First-principles data

- amorphous Al2O3 between Mo(110) electrodes with 6.2 more O per nm², Mo atom (bonded to 3 O at 2.09 to 2.14 Å and 4 Mo at 2.72 to 3.20 Å; in the electrode's outer plane) in a stack: PBEsol ΔSCF on r²SCAN geometries (remark: atoms' shifts narrowly missed their lab check; one small model of the interface; the stack has a lower, rebuilt form) Fermi-level-referenced Mo 3d5/2 binding energy (calibrated with one measured line) 228.57 eV, ΔE$_{B}$(Mo 3d) relative to the mean line inside the electrode 0.44 eV, initial-state Mo 3d binding-energy shift with respect to the average line position in the electrode interior 0.57 eV, final-state effect on the molybdenum 3d binding energy relative to the average inside the electrode -0.13 eV